r²SCAN+rVV10 with HSE06 band edges gives the Au interstitial in triclinic Ge4 S3 Se1 (P-1, triclinic) (ordered phase of the alloy) (remark: a lower state may be missing) a 0–0 transition energy for hole capture starting from charge state -1 of 0.90 eV, a Franck–Condon shift for hole capture at charge -1 of 0.33 eV, a mean energy of the phonons coupled to hole capture by a centre of charge -1 of 18 meV, a Huang–Rhys factor (lower bound) for hole capture in the -1 charge state of 18.2, a classical activation energy for non-radiative capture of a hole by the defect with charge -1 of 0.24 eV and an emission bandwidth at room temperature for hole capture by a center of charge -1 of 0.32 eV.
r²SCAN with HSE06 band edges predicts that interstitial Ni in YAG (Y3Al5O12) (Ia-3d) (remark: a lower state may be missing) has a zero-phonon line energy E_ZPL for capture of an electron by the defect with charge +2 of 3.14 eV, a Franck–Condon relaxation energy on electron trapping by the +2 charge state of 1.79 eV, an average phonon energy for electron capture in charge state +2 of 47 meV, a classical nonradiative multiphonon (NMP) barrier for electron capture in charge state +2 of 0.25 eV and an emission linewidth at room temperature for electron capture by the +2 charge state of 0.81 eV.
r²SCAN with HSE06 band edges gives Rh on Zr's site in HfZrO4 (P-1) (an ordered alloy) a zero-phonon line energy E_ZPL for capture of an electron by the defect with charge 0 of 3.39 eV, a Franck–Condon relaxation energy on electron trapping by the 0 charge state of 0.76 eV, an average phonon energy for electron capture in charge state 0 of 66 meV, a Huang–Rhys factor S (lower bound, electron capture, q = 0) of 11.5, a classical nonradiative multiphonon (NMP) barrier for electron capture in charge state 0 of 2.30 eV and an emission linewidth at room temperature for electron capture by the 0 charge state of 0.57 eV.
r²SCAN with HSE06 band edges gives vanadium (V, which isn't a vacancy) on Si's site in Si2CN4 (Aea2) (remark: this method missed its lab check on levels) a 0–0 transition energy for hole capture starting from charge state -1 of 3.10 eV, a Franck–Condon shift for hole capture at charge -1 of 0.80 eV, a mean energy of the phonons coupled to hole capture by a centre of charge -1 of 109 meV, a Huang–Rhys factor (lower bound) for hole capture in the -1 charge state of 7.4, a classical activation energy for non-radiative capture of a hole by the defect with charge -1 of 1.65 eV and an emission bandwidth at room temperature for hole capture by a center of charge -1 of 0.70 eV.
HSE predicts that a Pd dopant on a La site in rhombohedral lanthanum aluminate (R-3c, rhombohedral) has a zero-phonon line energy E_ZPL for capture of an electron by the defect with charge -1 of 3.10 eV, a Franck–Condon relaxation energy on electron trapping by the -1 charge state of 1.43 eV, an average phonon energy for electron capture in charge state -1 of 60 meV, a classical nonradiative multiphonon (NMP) barrier for electron capture in charge state -1 of 0.49 eV, a luminescence peak if a centre of charge -1 captures an electron radiatively of 1.67 eV and an emission linewidth at room temperature for electron capture by the -1 charge state of 0.76 eV.
r²SCAN with HSE06 band edges predicts that a K dopant on an Y site in monoclinic Al3 N4 Y1 (Cm, monoclinic) (ordered phase of the alloy) has a 0–0 transition energy for hole capture starting from charge state -2 of 1.99 eV, a Franck–Condon shift for hole capture at charge -2 of 0.53 eV and a classical activation energy for non-radiative capture of a hole by the defect with charge -2 of 0.99 eV.
r²SCAN with HSE06 band edges + a polaron self-interaction correction gives a Gd dopant on an Al site in magnesium aluminate spinel a zero-phonon line energy E_ZPL for capture of an electron by the defect with charge +1 of 6.33 eV, a Franck–Condon relaxation energy on electron trapping by the +1 charge state of 0.93 eV, an average phonon energy for electron capture in charge state +1 of 74 meV, a Huang–Rhys factor S (lower bound, electron capture, q = +1) of 12.6, a classical nonradiative multiphonon (NMP) barrier for electron capture in charge state +1 of 7.82 eV and an emission linewidth at room temperature for electron capture by the +1 charge state of 0.65 eV.
HSE predicts that a vanadium dopant on a B site in cubic boron arsenide (remark: this method missed its lab check on levels) has a 0–0 transition energy for hole capture starting from charge state -1 of 0.92 eV, a Franck–Condon shift for hole capture at charge -1 of 0.10 eV, a mean energy of the phonons coupled to hole capture by a centre of charge -1 of 49 meV, a Huang–Rhys factor (lower bound) for hole capture in the -1 charge state of 2.0, a classical activation energy for non-radiative capture of a hole by the defect with charge -1 of 1.69 eV and a vertical emission energy for radiative hole capture by the -1 state of 0.82 eV.
HSE predicts that the Pd interstitial in orthorhombic strontium bismuth tantalate (Cmc21, orthorhombic) (remark: a lower state may be missing; this method missed its lab check on levels) has a 0–0 transition energy for hole capture starting from charge state +1 of 2.38 eV, a Franck–Condon shift for hole capture at charge +1 of 1.45 eV, a mean energy of the phonons coupled to hole capture by a centre of charge +1 of 48 meV, a Huang–Rhys factor (lower bound) for hole capture in the +1 charge state of 30.4, a classical activation energy for non-radiative capture of a hole by the defect with charge +1 of 0.15 eV and a vertical emission energy for radiative hole capture by the +1 state of 0.93 eV.
DD-RSH-CAM gives vanadium (V, which isn't a vacancy) on Al's site in zinc-blende AlP (F-43m) (remark: this method missed its lab check on levels) a 0–0 transition energy for hole capture starting from charge state -1 of 2.04 eV, a Franck–Condon shift for hole capture at charge -1 of 0.26 eV, a mean energy of the phonons coupled to hole capture by a centre of charge -1 of 43 meV, a Huang–Rhys factor (lower bound) for hole capture in the -1 charge state of 6.0, a classical activation energy for non-radiative capture of a hole by the defect with charge -1 of 3.09 eV and a vertical emission energy for radiative hole capture by the -1 state of 1.78 eV.
DD-RSH-CAM gives a Re dopant on a Dy site in cubic dysprosium oxide (at the 8a Wyckoff position with 6 O nearest neighbours, average distance 2.28 Å) a zero-phonon line energy E_ZPL for capture of an electron by the defect with charge +2 of 3.76 eV, a Franck–Condon relaxation energy on electron trapping by the +2 charge state of 1.10 eV, an average phonon energy for electron capture in charge state +2 of 82 meV, a Huang–Rhys factor S (lower bound, electron capture, q = +2) of 13.4, a classical nonradiative multiphonon (NMP) barrier for electron capture in charge state +2 of 1.62 eV and a luminescence peak if a centre of charge +2 captures an electron radiatively of 2.66 eV.
DD-RSH-CAM predicts that interstitial Ti in zinc-blende CdTe (F-43m) (remark: a lower state may be missing; this method missed its lab check on levels) has a 0–0 transition energy for hole capture starting from charge state +1 of 1.63 eV, a Franck–Condon shift for hole capture at charge +1 of 0.22 eV, a mean energy of the phonons coupled to hole capture by a centre of charge +1 of 16 meV, a Huang–Rhys factor (lower bound) for hole capture in the +1 charge state of 13.9, a classical activation energy for non-radiative capture of a hole by the defect with charge +1 of 2.27 eV and a vertical emission energy for radiative hole capture by the +1 state of 1.41 eV.
r²SCAN+rVV10 with HSE06 band edges + a polaron self-interaction correction predicts that Bi on Zn's site in MgZnSe2 (P-4m2) (an ordered alloy) has a 0–0 transition energy for hole capture starting from charge state 0 of 1.96 eV, a Franck–Condon shift for hole capture at charge 0 of 0.83 eV, a mean energy of the phonons coupled to hole capture by a centre of charge 0 of 16 meV, a Huang–Rhys factor (lower bound) for hole capture in the 0 charge state of 52.6, a classical activation energy for non-radiative capture of a hole by the defect with charge 0 of 0.39 eV and an emission bandwidth at room temperature for hole capture by a center of charge 0 of 0.49 eV.
r²SCAN with HSE06 band edges gives a Ce dopant on an Al site in monoclinic Al7 B1 N8 (Cm, monoclinic) (ordered-alloy cell, site 4b, N coordination number 4, mean interatomic distance to these N atoms 1.90 Å) (remark: not checked against measurements) a 0–0 transition energy for hole capture starting from charge state 0 of 3.05 eV, a Franck–Condon shift for hole capture at charge 0 of 0.86 eV, a mean energy of the phonons coupled to hole capture by a centre of charge 0 of 65 meV, a classical activation energy for non-radiative capture of a hole by the defect with charge 0 of 1.38 eV and an emission bandwidth at room temperature for hole capture by a center of charge 0 of 0.61 eV.
r²SCAN with HSE06 band edges gives a Ce dopant on a Ba site in tetragonal perovskite barium titanate (remark: the perfect host is probably unstable at 0 K; not checked against measurements) a 0–0 transition energy for hole capture starting from charge state +1 of 1.91 eV, a Franck–Condon shift for hole capture at charge +1 of 0.74 eV, a mean energy of the phonons coupled to hole capture by a centre of charge +1 of 45 meV, a Huang–Rhys factor (lower bound) for hole capture in the +1 charge state of 16.5, a classical activation energy for non-radiative capture of a hole by the defect with charge +1 of 0.47 eV and an emission bandwidth at room temperature for hole capture by a center of charge +1 of 0.51 eV.
DD-RSH-CAM gives a Li dopant on a Ga site in monoclinic Al7 Ga1 N8 (Cm, monoclinic) (ordered phase of the alloy) a zero-phonon line energy E_ZPL for capture of an electron by the defect with charge -1 of 3.52 eV, a Franck–Condon relaxation energy on electron trapping by the -1 charge state of 0.90 eV, an average phonon energy for electron capture in charge state -1 of 75 meV, a Huang–Rhys factor S (lower bound, electron capture, q = -1) of 11.9, a classical nonradiative multiphonon (NMP) barrier for electron capture in charge state -1 of 1.93 eV and a luminescence peak if a centre of charge -1 captures an electron radiatively of 2.63 eV.
HSE gives a Pb dopant on an In site in tetragonal Al1 In1 P2 (P-4m2, tetragonal) (remark: this method missed its lab check on levels) a 0–0 transition energy for hole capture starting from charge state 0 of 1.51 eV, a Franck–Condon shift for hole capture at charge 0 of 0.28 eV, a mean energy of the phonons coupled to hole capture by a centre of charge 0 of 37 meV, a Huang–Rhys factor (lower bound) for hole capture in the 0 charge state of 7.6, a classical activation energy for non-radiative capture of a hole by the defect with charge 0 of 1.33 eV and a vertical emission energy for radiative hole capture by the 0 state of 1.22 eV.
HSE gives the Ru interstitial in α-quartz germanium dioxide (remark: a lower state may be missing; this method missed its lab check on levels) a zero-phonon line energy E_ZPL for capture of an electron by the defect with charge +3 of 3.50 eV, a Franck–Condon relaxation energy on electron trapping by the +3 charge state of 1.31 eV, a luminescence peak if a centre of charge +3 captures an electron radiatively of 2.18 eV and an emission linewidth at room temperature for electron capture by the +3 charge state of 0.71 eV.
DD-RSH-CAM predicts that a Ti dopant on a Hf site in 1T-hafnium disulfide (P-3m1, trigonal) (remark: this method missed its lab check on levels) has a 0–0 transition energy for hole capture starting from charge state -1 of 1.39 eV, a Franck–Condon shift for hole capture at charge -1 of 0.48 eV, a mean energy of the phonons coupled to hole capture by a centre of charge -1 of 36 meV, a Huang–Rhys factor (lower bound) for hole capture in the -1 charge state of 13.3, a classical activation energy for non-radiative capture of a hole by the defect with charge -1 of 0.43 eV and a vertical emission energy for radiative hole capture by the -1 state of 0.91 eV.
r²SCAN+rVV10 with HSE06 band edges predicts that interstitial Pt in In3AlAs4 (P-43m) (an ordered alloy) (remark: a lower state may be missing) has a zero-phonon line energy E_ZPL for capture of an electron by the defect with charge +1 of 0.73 eV, a Franck–Condon relaxation energy on electron trapping by the +1 charge state of 0.26 eV, an average phonon energy for electron capture in charge state +1 of 18 meV, a Huang–Rhys factor S (lower bound, electron capture, q = +1) of 14.6, a classical nonradiative multiphonon (NMP) barrier for electron capture in charge state +1 of 0.21 eV and an emission linewidth at room temperature for electron capture by the +1 charge state of 0.28 eV.
r²SCAN with HSE06 band edges gives a Pt dopant on a Li site in ferroelectric lithium tantalate (R3c, rhombohedral) a 0–0 transition energy for hole capture starting from charge state -1 of 3.19 eV, a Franck–Condon shift for hole capture at charge -1 of 1.07 eV, a mean energy of the phonons coupled to hole capture by a centre of charge -1 of 50 meV, a Huang–Rhys factor (lower bound) for hole capture in the -1 charge state of 21.6, a classical activation energy for non-radiative capture of a hole by the defect with charge -1 of 1.04 eV and an emission bandwidth at room temperature for hole capture by a center of charge -1 of 0.63 eV.
r²SCAN with HSE06 band edges + a polaron self-interaction correction predicts that a Li dopant on a Mg site in cubic Mg1 Se4 Zn3 (P-43m, cubic) (ordered phase of the alloy) (remark: this method missed its lab check on levels) has a zero-phonon line energy E_ZPL for capture of an electron by the defect with charge 0 of 2.20 eV, a Franck–Condon relaxation energy on electron trapping by the 0 charge state of 0.44 eV, an average phonon energy for electron capture in charge state 0 of 25 meV, a Huang–Rhys factor S (lower bound, electron capture, q = 0) of 17.4, a classical nonradiative multiphonon (NMP) barrier for electron capture in charge state 0 of 1.77 eV and an emission linewidth at room temperature for electron capture by the 0 charge state of 0.37 eV.
r²SCAN with HSE06 band edges predicts that the Fe interstitial in CuAu-I GaAlAs2 (ordered phase of the alloy) (remark: a lower state may be missing) has a 0–0 transition energy for hole capture starting from charge state 0 of 1.16 eV, a Franck–Condon shift for hole capture at charge 0 of 0.25 eV, a mean energy of the phonons coupled to hole capture by a centre of charge 0 of 26 meV, a Huang–Rhys factor (lower bound) for hole capture in the 0 charge state of 9.8, a classical activation energy for non-radiative capture of a hole by the defect with charge 0 of 0.82 eV and an emission bandwidth at room temperature for hole capture by a center of charge 0 of 0.28 eV.
DD-RSH-CAM gives the Pd interstitial in monoclinic Al7 In1 N8 (Cm, monoclinic) (ordered phase of the alloy) (remark: a lower state may be missing; this method missed its lab check on levels) a zero-phonon line energy E_ZPL for capture of an electron by the defect with charge +1 of 3.10 eV, a Franck–Condon relaxation energy on electron trapping by the +1 charge state of 0.95 eV, a luminescence peak if a centre of charge +1 captures an electron radiatively of 2.15 eV and an emission linewidth at room temperature for electron capture by the +1 charge state of 0.63 eV.